Simulation summary

Crystal & Space group & System & Theory & Net spin moment of the cell [μB] & Largest spin moment on one atom [μB] \\
\hline
LiInI$_{4}$O$_{12}$ & - & substitutional tin impurity at the iodine site (site 2 of 2) in a sheet, 1 out of 8 & r²SCAN+D3(BJ)-ATM & 1 & 0.803 \\
fergusonite LuNbO$_{4}$ & C2/c & substitutional manganese impurity at the niobium site, 1 out of 4 & r²SCAN+rVV10 & 2 & 1.619 \\
CoAsO4 & Imma & Mo substituting for As, 1 in 4 & r²SCAN+rVV10 & 1 & 0.586 \\
geikielite (MgTiO$_{3}$) & - & substitutional iridium impurity at the titanium site, 1 out of 8 & MVS & 1 & 0.692 \\